Calculated properties

1. yttrium-doped Hf₀.₅Zr₀.₅O₂ in the polar Pca2_1 phase, Y on 6.25% of cation sites with compensating V_O on 1.56% of O sites, Hf₁₅Zr₁₅Y₂O₆₃ SQS supercell, one configuration, matched to the polar phase's (001) plane at 0% biaxial strain, own lowest-energy orientation: r2SCAN+rVV10 mean Bader net atomic charge on yttrium 2.24 e, mean Bader net atomic charge on hafnium 2.73 e, mean Bader net atomic charge on zirconium 2.69 e, mean Bader net atomic charge on oxygen -1.36 e